Relaxed structures from a DFT study of Zn on Al's site near the interface of amorphous Al2O3 on amorphous InGa3Zn2O8

They can include metastable forms and reference structures, such as a clean host or a free molecule. Learned potentials proposed many of the starting structures, and made any amorphous part.

A periodic cell (Al51Ga30In10O158Zn21, net moment 1 μB), relaxed in HSE06:
270
Lattice="11 0 0 0 11 0 0 0 25.3497" pbc="T T T"
Ga 8.373 3.965 0.207
O 7.848 9.406 0.267
O 0.27 9.922 0.3
In 2.504 3.884 0.398
O 5.518 7.141 0.483
Zn 7.529 0.33 0.732
Zn 3.577 0.706 0.681
Ga 5.495 5.179 0.921
Ga 9.568 9.097 0.935
Ga 3.394 7.319 0.977
O 3.644 5.457 1.137
O 8.951 5.509 1.134
In 10.966 6.198 1.229
O 1.492 7.715 1.193
O 5.684 3.139 1.256
O 8.957 2.88 1.595
O 0.322 1.014 1.739
O 2.916 2.305 1.689
Zn 10.904 2.897 1.66
O 3.27 10.156 1.774
Zn 1.437 9.699 1.899
O 6.259 0.329 2.22
O 8.976 10.55 2.173
O 9.855 7.812 2.335
O 0.711 4.496 2.352
Ga 6.014 2.066 2.649
O 5.954 5.545 2.74
Zn 8.286 6.426 2.744
O 3.945 7.818 2.722
O 7.193 8.009 2.99
Ga 10.29 0.398 3.142
Zn 8.634 3.692 3.267
Ga 5.594 7.292 3.37
Ga 2.802 2.024 3.471
Ga 3.856 9.907 3.471
In 7.288 9.994 3.477
O 0.371 9.849 3.6
O 7.268 2.441 3.946
O 4.626 2.542 3.882
Zn 4.759 4.573 3.871
O 0.93 6.745 3.903
Ga 10.694 8.095 3.965
Ga 1.244 4.833 4.08
O 2.872 0.372 4.178
O 9.992 1.824 4.308
O 8.641 5.258 4.296
Zn 2.787 7.145 4.257
O 5.42 9.725 4.401
O 1.742 2.969 4.589
O 3.094 5.224 4.645
O 2.956 8.912 5.001
O 8.589 10.666 4.977
Zn 1.595 10.331 5.126
Ga 8.287 1.514 5.22
O 5.145 7.208 5.174
Ga 5.455 2.465 5.579
O 5.885 4.269 5.602
O 10 8.027 5.633
O 0.5 4.707 5.82
Zn 10.68 2.915 5.871
Ga 4.593 8.836 5.979
O 6.617 1.164 6.124
In 7.785 4.979 6.21
Zn 4.777 5.836 6.419
O 8.73 2.858 6.507
In 2.412 3.866 6.522
Zn 10.726 6.347 6.586
In 9.098 9.574 6.721
O 0.578 10.295 6.71
O 4.029 2.456 6.755
O 4.518 10.431 6.989
O 7.077 9.176 7.243
Ga 6.285 10.817 7.379
O 0.942 2.478 7.455
O 9.166 5.725 7.468
O 1.305 7.069 7.48
O 3.588 5.091 7.737
O 6.286 5.998 7.66
Zn 1.489 0.608 7.772
O 4.205 8.038 7.783
Ga 0.844 8.758 7.798
O 8.862 0.261 8.103
Ga 4.43 1.92 8.457
In 8.036 2.212 8.498
O 10.101 8.843 8.48
O 6.112 1.163 8.703
Zn 2.847 6.694 8.705
Ga 3.852 9.774 8.67
In 6.163 7.818 8.78
O 3.139 0.729 8.881
O 2.032 9.512 8.929
Ga 5.449 4.829 8.962
O 7.12 3.986 9.075
Ga 0.366 2.742 9.228
Zn 8.777 5.125 9.239
O 9.648 3.22 9.545
O 5.47 9.697 9.629
O 0.256 0.877 9.713
O 4.48 3.302 9.655
Ga 9.592 10.951 9.81
O 1.598 3.956 9.859
Ga 9.485 7.913 9.931
O 4.858 6.294 9.972
O 7.768 7.316 9.974
Zn 1.929 0.042 10.368
O 10.047 6.237 10.381
Zn 6.292 0.239 10.566
O 8.214 1.02 10.577
O 2.09 6.907 10.635
Ga 3.075 3.351 10.836
O 9.787 9.479 10.996
In 0.714 5.4 11.204
O 2.99 9.792 11.341
O 2.452 1.745 11.512
In 9.164 2.602 11.689
Zn 7.849 6.308 11.746
Ga 4.45 6.356 11.773
Ga 2.203 8.273 11.897
O 3.575 4.658 12.049
O 5.331 1.015 12.074
O 10.989 3.546 12.071
O 8.194 4.447 12.144
O 6.087 6.906 12.419
Zn 3.689 0.143 12.533
O 10.308 1.062 12.815
Ga 1.084 1.533 12.795
Ga 9.867 9.101 12.85
O 3.504 7.459 12.978
O 8.512 7.841 12.966
O 0.639 8.324 12.995
O 0.671 5.647 13.302
Ga 6.208 1.849 13.415
O 1.985 0.054 13.511
Ga 6.756 8.238 13.544
O 8.049 2.097 13.619
O 6.011 3.656 13.696
Al 0.164 4.059 13.838
Zn 4.137 4.126 13.779
Al 7.844 4.082 13.835
O 6.586 10.03 13.791
O 1.39 2.793 14.037
Al 0.731 7.065 14.282
O 9.735 10.023 14.436
Ga 9.468 0.942 14.575
O 9.552 4.015 14.59
O 7.523 5.6 14.797
Al 3.767 7.496 14.816
O 4.229 5.704 15.019
O 5.547 1.354 15.124
O 5.796 7.611 15.095
O 3.411 9.297 15.088
Al 2.048 10.471 15.143
O 2.122 6.81 15.275
O 10.361 7.288 15.33
Al 6.51 10.838 15.324
O 3.336 3.431 15.516
Al 5.904 5.79 15.624
Al 8.8 6.498 15.729
Al 1.524 2.512 15.813
O 8.102 0.371 15.911
O 10.588 1.906 15.87
O 0.862 4.294 15.87
Al 2.564 5.132 15.86
Al 9.991 9 15.938
O 2.342 0.952 16.043
O 0.722 9.655 16.033
O 8.309 8.222 16.086
Al 4.844 2.699 16.165
Al 9.892 3.571 16.372
O 5.876 4.127 16.482
O 5.784 9.801 16.523
Al 6.639 8.214 16.733
Al 4.119 9.349 16.728
O 8.189 2.874 16.943
O 9.077 5.187 16.919
O 4.119 7.641 17.016
O 6.769 6.377 17.163
Al 7.411 4.425 17.334
Al 8.075 1.216 17.47
O 2.668 5.302 17.604
O 2.972 10.193 17.638
O 4.408 1.937 17.651
O 1.652 2.574 17.762
Al 1.217 9.626 17.762
Al 2.781 1.024 17.901
Al 2.95 6.973 18.147
O 10.289 9.127 18.103
O 10.435 3.478 18.189
O 1.496 7.963 18.229
O 6.648 0.624 18.33
Al 1.303 4.338 18.35
O 9.473 0.823 18.48
Al 0.038 1.811 18.527
O 6.942 8.538 18.459
O 1.013 0.219 18.572
O 0.237 5.736 18.597
Al 9.578 5.064 18.946
Al 7.359 6.836 18.915
Al 10.856 7.444 18.95
O 7.624 4.778 19.05
O 9.103 6.867 19.068
Al 5.233 1.555 19.198
Al 9.561 10.255 19.344
Al 6.49 10.071 19.372
O 3.5 0.939 19.656
O 4.841 9.363 19.669
O 3.556 6.804 19.777
O 6.018 2.923 20.109
O 2.02 4.244 20.07
O 6.056 6.435 20.055
O 0.601 1.908 20.233
O 8.063 10.063 20.226
Al 1.11 0.157 20.464
Al 6.278 4.697 20.472
O 5.819 0.478 20.619
Al 5.016 7.829 20.624
O 2.232 9.743 20.609
O 9.912 4.699 20.667
O 0.283 7.515 20.668
Al 3.9 10.497 20.673
Al 3.041 5.511 20.838
O 10.56 10.339 20.754
Al 1.419 3.038 21.244
Al 6.671 1.851 21.463
O 4.479 4.683 21.485
Al 0.13 5.843 21.529
Al 1.817 8.15 21.533
O 6.353 8.535 21.63
O 7.326 4.763 21.889
O 1.88 6.259 21.922
O 3.705 8.136 21.907
Al 7.7 9.548 21.895
O 8.364 2.294 21.958
Al 8.973 4.167 22.112
O 2.8 2.449 22.246
O 1.114 0.419 22.256
O 0.517 3.974 22.393
O 4.011 10.924 22.488
Al 10.727 10.196 22.572
Al 4.241 3.388 22.673
O 9.216 9.078 22.692
O 7.208 0.077 22.849
O 5.706 2.412 22.845
O 9.899 6.054 22.776
Al 2.577 0.83 23.041
O 0.912 8.848 23.032
Zn 6.682 5.768 23.345
Al 8.523 1.326 23.461
Al 9.344 7.497 23.54
Al 4.246 8.101 23.544
Al 5.488 10.905 23.521
O 4.915 6.46 23.72
O 10.047 0.48 23.865
O 9.318 3.776 23.924
Al 0.079 3.991 24.057
O 7.702 7.227 24.058
O 5.476 9.239 24.15
O 4.111 3.508 24.423
O 2.144 0.573 24.691
O 2.927 8.166 24.684
Al 5.79 2.632 24.804
Al 1.099 8.441 24.791
O 5.155 0.909 24.92
O 7.588 1.872 24.867
O 6.664 4.468 24.903
O 0.964 5.165 25.009
O 10.347 7.741 24.992
Al 6.676 8.243 25.023
O 0.554 2.617 25.071
Al 0.435 0.773 25.222

A periodic cell (Al51Ga30In10O158Zn21, net moment 1 μB), relaxed in HSE06:
270
Lattice="11 0 0 0 11 0 0 0 25.3497" pbc="T T T"
Ga 8.374 3.965 0.207
O 7.849 9.406 0.267
O 0.271 9.922 0.3
In 2.506 3.884 0.398
O 5.52 7.141 0.484
Zn 7.529 0.33 0.732
Zn 3.577 0.706 0.681
Ga 5.496 5.179 0.921
Ga 9.569 9.097 0.935
Ga 3.394 7.318 0.978
O 3.645 5.457 1.137
O 8.952 5.51 1.133
In 10.966 6.198 1.228
O 1.492 7.715 1.193
O 5.685 3.139 1.257
O 8.958 2.88 1.595
O 0.323 1.014 1.739
O 2.916 2.305 1.689
Zn 10.905 2.897 1.66
O 3.27 10.156 1.774
Zn 1.438 9.699 1.9
O 6.26 0.329 2.22
O 8.977 10.55 2.173
O 9.855 7.811 2.335
O 0.711 4.496 2.352
Ga 6.014 2.066 2.649
O 5.955 5.545 2.74
Zn 8.286 6.425 2.744
O 3.946 7.818 2.723
O 7.193 8.009 2.99
Ga 10.29 0.398 3.141
Zn 8.636 3.69 3.268
Ga 5.594 7.292 3.37
Ga 2.802 2.024 3.471
Ga 3.857 9.907 3.472
In 7.288 9.994 3.477
O 0.372 9.849 3.6
O 7.268 2.44 3.947
O 4.627 2.542 3.882
Zn 4.759 4.573 3.87
O 0.931 6.745 3.903
Ga 10.694 8.095 3.964
Ga 1.245 4.833 4.08
O 2.873 0.372 4.179
O 9.992 1.824 4.307
O 8.642 5.257 4.296
Zn 2.788 7.145 4.258
O 5.421 9.725 4.401
O 1.742 2.969 4.588
O 3.094 5.225 4.645
O 2.957 8.912 5.002
O 8.589 10.666 4.978
Zn 1.596 10.331 5.126
Ga 8.287 1.514 5.221
O 5.146 7.209 5.175
Ga 5.456 2.465 5.578
O 5.885 4.269 5.602
O 10 8.027 5.632
O 0.5 4.707 5.82
Zn 10.681 2.914 5.871
Ga 4.595 8.837 5.979
O 6.618 1.164 6.125
In 7.785 4.979 6.209
Zn 4.777 5.836 6.418
O 8.732 2.857 6.508
In 2.413 3.866 6.522
Zn 10.726 6.347 6.585
In 9.097 9.573 6.721
O 0.577 10.296 6.709
O 4.029 2.456 6.754
O 4.52 10.432 6.99
O 7.076 9.175 7.243
Ga 6.287 10.817 7.38
O 0.943 2.477 7.455
O 9.166 5.725 7.468
O 1.306 7.07 7.479
O 3.588 5.091 7.737
O 6.286 5.998 7.66
Zn 1.491 0.607 7.771
O 4.206 8.039 7.784
Ga 0.844 8.758 7.796
O 8.858 0.259 8.104
Ga 4.43 1.921 8.457
In 8.035 2.212 8.498
O 10.101 8.843 8.48
O 6.112 1.163 8.704
Zn 2.847 6.695 8.704
Ga 3.853 9.775 8.671
In 6.163 7.818 8.78
O 3.14 0.73 8.882
O 2.032 9.514 8.926
Ga 5.449 4.829 8.962
O 7.12 3.987 9.076
Ga 0.367 2.74 9.228
Zn 8.778 5.125 9.239
O 9.649 3.219 9.544
O 5.471 9.697 9.63
O 0.256 0.876 9.713
O 4.48 3.303 9.655
Ga 9.591 10.951 9.81
O 1.598 3.955 9.859
Ga 9.486 7.913 9.93
O 4.859 6.294 9.973
O 7.768 7.317 9.975
Zn 1.928 0.041 10.368
O 10.048 6.237 10.381
Zn 6.293 0.24 10.566
O 8.214 1.021 10.577
O 2.089 6.907 10.633
Ga 3.076 3.351 10.836
O 9.787 9.478 10.996
In 0.715 5.399 11.204
O 2.99 9.792 11.34
O 2.452 1.744 11.512
In 9.165 2.602 11.689
Zn 7.85 6.308 11.746
Ga 4.452 6.355 11.774
Ga 2.204 8.272 11.896
O 3.576 4.657 12.049
O 5.331 1.014 12.075
O 10.99 3.546 12.072
O 8.195 4.447 12.144
O 6.088 6.905 12.419
Zn 3.689 0.143 12.532
O 10.308 1.062 12.815
Ga 1.084 1.533 12.794
Ga 9.868 9.1 12.85
O 3.505 7.459 12.977
O 8.513 7.841 12.967
O 0.64 8.324 12.995
O 0.671 5.647 13.302
Ga 6.209 1.849 13.415
O 1.984 0.054 13.511
Ga 6.758 8.238 13.544
O 8.05 2.097 13.619
O 6.012 3.656 13.696
Al 0.165 4.059 13.839
Zn 4.137 4.125 13.779
Al 7.845 4.081 13.835
O 6.587 10.03 13.791
O 1.391 2.793 14.037
Al 0.731 7.064 14.281
O 9.736 10.023 14.436
Ga 9.468 0.942 14.575
O 9.553 4.015 14.59
O 7.524 5.6 14.796
Al 3.768 7.495 14.815
O 4.23 5.704 15.019
O 5.548 1.353 15.124
O 5.796 7.611 15.095
O 3.411 9.297 15.088
Al 2.048 10.471 15.143
O 2.123 6.81 15.275
O 10.361 7.288 15.33
Al 6.511 10.838 15.323
O 3.337 3.431 15.517
Al 5.904 5.79 15.624
Al 8.801 6.498 15.729
Al 1.524 2.512 15.813
O 8.103 0.371 15.911
O 10.588 1.905 15.87
O 0.862 4.294 15.87
Al 2.565 5.132 15.86
Al 9.992 8.999 15.938
O 2.343 0.952 16.043
O 0.723 9.655 16.033
O 8.31 8.222 16.085
Al 4.845 2.699 16.165
Al 9.892 3.571 16.372
O 5.877 4.127 16.482
O 5.785 9.801 16.523
Al 6.64 8.213 16.733
Al 4.12 9.349 16.727
O 8.19 2.874 16.943
O 9.078 5.187 16.919
O 4.12 7.641 17.016
O 6.769 6.377 17.163
Al 7.412 4.425 17.334
Al 8.076 1.216 17.47
O 2.669 5.302 17.604
O 2.973 10.193 17.638
O 4.409 1.937 17.652
O 1.653 2.574 17.762
Al 1.217 9.625 17.762
Al 2.781 1.024 17.901
Al 2.95 6.973 18.147
O 10.29 9.127 18.103
O 10.436 3.478 18.189
O 1.497 7.963 18.228
O 6.649 0.624 18.33
Al 1.304 4.337 18.351
O 9.474 0.823 18.48
Al 0.039 1.811 18.527
O 6.943 8.538 18.459
O 1.014 0.219 18.572
O 0.238 5.735 18.598
Al 9.579 5.063 18.946
Al 7.359 6.836 18.915
Al 10.857 7.443 18.95
O 7.625 4.777 19.05
O 9.104 6.867 19.068
Al 5.234 1.555 19.198
Al 9.561 10.254 19.344
Al 6.491 10.07 19.372
O 3.501 0.938 19.656
O 4.842 9.363 19.67
O 3.557 6.804 19.777
O 6.018 2.923 20.11
O 2.021 4.244 20.07
O 6.057 6.434 20.055
O 0.602 1.908 20.233
O 8.064 10.063 20.226
Al 1.111 0.157 20.464
Al 6.279 4.697 20.472
O 5.819 0.477 20.619
Al 5.017 7.829 20.625
O 2.233 9.742 20.609
O 9.912 4.699 20.667
O 0.284 7.514 20.668
Al 3.901 10.497 20.673
Al 3.042 5.511 20.838
O 10.561 10.339 20.754
Al 1.42 3.037 21.245
Al 6.671 1.851 21.463
O 4.48 4.683 21.485
Al 0.13 5.843 21.529
Al 1.818 8.15 21.534
O 6.354 8.534 21.631
O 7.327 4.763 21.889
O 1.881 6.259 21.922
O 3.706 8.135 21.907
Al 7.701 9.548 21.895
O 8.365 2.294 21.958
Al 8.973 4.166 22.111
O 2.801 2.449 22.246
O 1.115 0.419 22.256
O 0.518 3.974 22.393
O 4.012 10.923 22.488
Al 10.728 10.195 22.572
Al 4.242 3.388 22.674
O 9.217 9.077 22.692
O 7.208 0.076 22.849
O 5.707 2.412 22.845
O 9.901 6.054 22.776
Al 2.577 0.829 23.041
O 0.913 8.848 23.032
Zn 6.682 5.768 23.345
Al 8.523 1.326 23.461
Al 9.345 7.496 23.54
Al 4.246 8.1 23.545
Al 5.489 10.904 23.521
O 4.916 6.46 23.722
O 10.048 0.479 23.865
O 9.319 3.776 23.924
Al 0.079 3.991 24.057
O 7.703 7.226 24.058
O 5.477 9.238 24.151
O 4.112 3.508 24.424
O 2.145 0.573 24.691
O 2.928 8.165 24.685
Al 5.79 2.631 24.804
Al 1.099 8.441 24.791
O 5.156 0.908 24.92
O 7.589 1.872 24.867
O 6.664 4.468 24.903
O 0.965 5.165 25.009
O 10.348 7.741 24.992
Al 6.677 8.243 25.023
O 0.555 2.617 25.071
Al 0.436 0.773 25.221

A periodic cell (Al51Ga30In10O158Zn21, charge -1), relaxed in HSE06:
270
Lattice="11 0 0 0 11 0 0 0 25.3497" pbc="T T T"
Ga 8.322 3.916 0.242
O 7.933 9.491 0.18
O 0.225 9.953 0.262
In 2.552 4.009 0.46
Ga 5.483 5.644 0.61
Zn 3.566 0.794 0.675
Zn 7.568 0.361 0.771
O 5.925 7.463 1.034
Ga 9.575 9.101 0.951
O 3.65 5.658 1.113
Ga 3.154 7.456 1.103
O 8.93 5.458 1.173
In 10.9 6.189 1.211
O 1.342 7.787 1.224
O 5.664 2.933 1.264
O 8.978 2.817 1.6
O 2.834 2.37 1.7
Zn 10.935 2.887 1.672
O 3.245 10.213 1.742
O 0.323 0.968 1.759
Zn 1.377 10.02 1.897
O 6.277 0.202 2.224
O 8.96 10.525 2.209
O 0.737 4.512 2.338
O 9.822 7.793 2.341
O 5.949 5.501 2.606
Ga 5.991 1.935 2.659
O 3.888 7.922 2.745
Zn 8.248 6.368 2.784
Ga 5.624 7.29 3.084
Ga 10.24 0.402 3.175
Zn 8.605 3.612 3.266
Ga 2.781 2.039 3.482
O 7.289 7.916 3.452
Ga 3.821 9.898 3.453
In 7.286 9.938 3.546
O 0.333 9.867 3.614
Zn 4.804 4.537 3.733
O 4.611 2.494 3.888
O 1.007 6.764 3.919
Ga 10.732 8.081 3.936
O 7.231 2.358 3.973
O 2.791 0.363 4.124
Ga 1.262 4.858 4.069
O 9.973 1.849 4.303
O 8.695 5.167 4.3
Zn 2.89 7.124 4.355
O 5.375 9.839 4.434
O 1.688 2.948 4.602
O 3.126 5.136 4.601
O 4.991 7.222 5.028
O 2.915 8.946 5.041
O 8.607 10.678 5.013
Zn 1.556 10.33 5.131
Ga 8.302 1.515 5.261
O 5.923 4.274 5.548
Ga 5.495 2.474 5.552
O 10.082 8.038 5.637
Zn 10.721 2.943 5.838
O 0.546 4.737 5.828
Ga 4.592 8.857 5.932
O 6.659 1.213 6.219
In 7.821 4.975 6.197
Zn 4.846 5.853 6.31
O 8.779 2.866 6.521
In 2.465 3.873 6.48
Zn 10.758 6.358 6.588
O 4.062 2.453 6.742
In 9.128 9.558 6.723
O 0.582 10.31 6.747
O 4.545 10.439 7.007
O 7.108 9.175 7.256
Ga 6.31 10.812 7.399
O 0.964 2.499 7.455
O 9.189 5.743 7.466
O 1.333 7.063 7.517
O 6.31 6.024 7.603
Zn 1.516 0.64 7.747
O 3.672 5.098 7.69
O 4.232 8.045 7.76
Ga 0.871 8.758 7.805
O 8.857 0.254 8.12
Ga 4.442 1.907 8.444
In 8.022 2.21 8.479
O 10.122 8.834 8.488
O 6.11 1.143 8.747
Zn 2.907 6.7 8.677
Ga 3.872 9.762 8.66
In 6.181 7.814 8.753
O 3.136 0.73 8.876
Ga 5.413 4.834 8.873
O 7.098 3.994 9.011
O 2.061 9.484 8.953
Ga 0.357 2.748 9.213
Zn 8.768 5.128 9.221
O 9.635 3.221 9.544
O 4.472 3.3 9.634
O 0.251 0.887 9.729
O 5.472 9.67 9.652
Ga 9.589 10.957 9.821
O 1.593 3.954 9.863
O 4.853 6.29 9.935
Ga 9.493 7.902 9.925
O 7.777 7.292 9.962
Zn 1.926 0.031 10.349
O 10.059 6.231 10.388
Zn 6.289 0.225 10.579
O 8.212 1.016 10.598
O 2.14 6.89 10.663
Ga 3.08 3.342 10.821
O 9.777 9.471 10.999
In 0.73 5.399 11.202
O 2.974 9.802 11.365
O 2.454 1.744 11.517
In 9.16 2.603 11.682
Zn 7.824 6.3 11.733
Ga 4.415 6.36 11.733
Ga 2.201 8.276 11.907
O 3.572 4.651 12.04
O 5.327 1.015 12.085
O 10.984 3.544 12.075
O 8.181 4.443 12.146
O 6.06 6.904 12.399
Zn 3.674 0.164 12.534
O 10.301 1.065 12.821
Ga 1.076 1.54 12.789
Ga 9.85 9.09 12.851
O 3.5 7.456 12.985
O 8.493 7.832 12.966
O 0.628 8.319 12.998
O 0.669 5.644 13.305
Ga 6.203 1.85 13.422
O 1.973 0.064 13.522
Ga 6.733 8.228 13.533
O 8.043 2.099 13.628
O 6.003 3.655 13.711
Al 0.155 4.058 13.838
Zn 4.128 4.136 13.774
Al 7.838 4.08 13.838
O 6.577 10.02 13.793
O 1.381 2.794 14.041
Al 0.723 7.06 14.284
O 9.723 10.017 14.436
Ga 9.462 0.94 14.575
O 9.546 4.02 14.595
O 7.512 5.599 14.797
Al 3.759 7.489 14.813
O 4.219 5.699 15.03
O 5.541 1.349 15.13
O 5.784 7.605 15.095
O 3.399 9.29 15.093
Al 2.04 10.471 15.147
O 2.114 6.806 15.28
O 10.351 7.284 15.33
Al 6.503 10.831 15.325
O 3.329 3.43 15.52
Al 5.895 5.786 15.63
Al 8.79 6.494 15.731
Al 1.514 2.511 15.817
O 8.095 0.367 15.914
O 10.579 1.906 15.871
O 0.854 4.292 15.878
Al 2.556 5.129 15.871
Al 9.982 8.996 15.942
O 2.332 0.951 16.05
O 0.712 9.655 16.032
O 8.301 8.218 16.089
Al 4.837 2.697 16.166
Al 9.885 3.57 16.379
O 5.869 4.125 16.49
O 5.775 9.794 16.523
Al 6.633 8.21 16.739
Al 4.111 9.34 16.73
O 8.18 2.87 16.95
O 9.066 5.184 16.922
O 4.114 7.635 17.032
O 6.761 6.376 17.166
Al 7.404 4.422 17.343
Al 8.067 1.211 17.475
O 2.66 5.3 17.616
O 2.966 10.187 17.638
O 4.4 1.933 17.652
O 1.644 2.573 17.768
Al 1.207 9.621 17.76
Al 2.772 1.02 17.904
O 10.278 9.124 18.1
O 10.425 3.473 18.197
Al 2.939 6.973 18.164
O 1.482 7.959 18.221
O 6.64 0.617 18.333
Al 1.292 4.336 18.366
O 9.471 0.82 18.479
Al 0.034 1.808 18.541
O 6.937 8.538 18.463
O 1.013 0.212 18.574
O 0.22 5.732 18.592
Al 7.344 6.833 18.929
Al 9.564 5.062 18.963
Al 10.851 7.439 18.962
O 7.614 4.781 19.057
O 9.092 6.868 19.083
Al 5.225 1.555 19.199
Al 9.558 10.254 19.346
Al 6.483 10.062 19.389
O 3.485 0.933 19.654
O 4.836 9.35 19.7
O 3.513 6.82 19.805
O 6.02 6.426 20.042
O 5.997 2.926 20.108
O 1.995 4.25 20.088
O 0.605 1.898 20.239
O 8.062 10.075 20.23
Al 1.131 0.141 20.467
Al 6.246 4.696 20.487
O 5.799 0.482 20.619
O 2.255 9.716 20.63
O 9.902 4.691 20.677
O 0.304 7.498 20.672
Al 5.004 7.819 20.667
O 10.575 10.327 20.74
Al 3.909 10.508 20.684
Al 3.022 5.514 20.864
Al 1.403 3.033 21.266
Al 6.633 1.863 21.487
O 4.464 4.689 21.492
Al 0.119 5.836 21.546
Al 1.84 8.13 21.57
O 6.38 8.509 21.614
O 7.308 4.79 21.887
Al 7.699 9.546 21.9
O 8.331 2.3 21.965
O 1.863 6.239 21.963
O 3.735 8.044 21.996
Al 8.951 4.194 22.14
O 1.128 0.409 22.251
O 2.795 2.455 22.252
O 0.492 3.963 22.414
O 4.005 10.917 22.481
Al 10.726 10.192 22.562
Al 4.221 3.413 22.707
O 9.22 9.073 22.671
O 7.172 0.061 22.847
O 9.867 6.063 22.76
O 5.693 2.464 22.857
O 0.908 8.848 23.036
Al 2.583 0.833 23.051
Zn 6.638 5.79 23.333
Al 8.488 1.309 23.451
Al 9.318 7.501 23.539
Al 5.457 10.829 23.541
Al 4.259 7.926 23.656
O 10.032 0.485 23.812
O 9.286 3.815 23.942
Al 0.051 3.974 24.082
O 5.013 6.427 24.114
O 7.69 7.238 24.078
O 5.458 9.175 24.169
O 4.068 3.518 24.451
O 2.115 0.597 24.693
O 2.887 8.169 24.733
Al 1.053 8.47 24.805
O 5.112 0.892 24.873
O 7.588 1.869 24.863
Al 5.758 2.627 24.852
O 6.632 4.462 24.958
O 0.952 5.155 25.018
O 10.325 7.736 24.983
O 0.466 2.598 25.086
Al 6.725 8.301 25.075
Al 0.391 0.79 25.178
